The neutral point defect V_Te (site 1 of 6) in Hg7SeTe6 [Cm] (42-site supercell) was studied in r²SCAN, where its average outward displacement of the defect's nearest neighbors equals -0.119 Å and its max. displacement of host atoms equals 0.951 Å.

Within r²SCAN, a neutral Ca vacancy in CaCuSb [P63/mmc] (24-atom cell) is found to have an average outward displacement of the defect's nearest neighbors of -0.022 Å and a max. displacement of host atoms of 0.100 Å.

The neutral point defect Au_Ti in TiPd4Au3 [I4/mmm] (32-site supercell) was studied in r²SCAN, where its average outward displacement of the defect's nearest neighbors equals 0.059 Å and its max. displacement of host atoms equals 0.078 Å.

Within HSE06, the neutral point defect V_O (site 5 of 5) in Ca2NiTe4O10Cl2 [P-1] (38-site supercell) is found to have an average outward displacement of the defect's nearest neighbors of -0.139 Å and a max. displacement of host atoms of 0.276 Å.

A neutral Ge vacancy (next to 10 Ni) in CoNi6Ge4 [P3m1] (33-atom cell) was studied in r²SCAN, where its average outward displacement of the defect's nearest neighbors equals -0.068 Å and its max. displacement of host atoms equals 0.986 Å.

Within HSE06, the neutral point defect V_Te (site 2 of 4) in MgCd6Se3Te4 [R3m] (42-site supercell) is found to have an average outward displacement of the defect's nearest neighbors of -0.194 Å and a max. displacement of host atoms of 1.206 Å.

The neutral point defect V_O in RbGeO6I [P312] (27-site supercell) was studied in r²SCAN, where its average outward displacement of the defect's nearest neighbors equals 0.100 Å and its max. displacement of host atoms equals 0.429 Å.

Within r²SCAN, the neutral point defect Ca_Mg (next to 2 Ca, 3 In and 5 Mg) in Ca3Mg7In4 [P-1] (28-site supercell) is found to have an average outward displacement of the defect's nearest neighbors of 0.113 Å and a max. displacement of host atoms of 0.220 Å.